{"compound": "pristine p(2×2)-reconstructed Ge(100) with buckled dimers", "system": "surface Ge atom (bonded to 3 Ge, and to Ti of the adsorbate; 0.4 Å below the adsorbate-free surface's top heavy atom) beside intact adsorbed TiCl4, coverage 0.78 per nm²", "method": "HSE06 ΔSCF on r²SCAN+rVV10 geometries", "remark": "its lab check passed, but had no case like this; a 3p hole stands in for the 3d one", "Ge 3d5/2 BE (vs. E_vac of the adsorbate-free surface, one-point calibration to experiment) [eV]": 33.67, "Ge 3d5/2 relative binding energy (substrate line set to zero) [eV]": -0.15}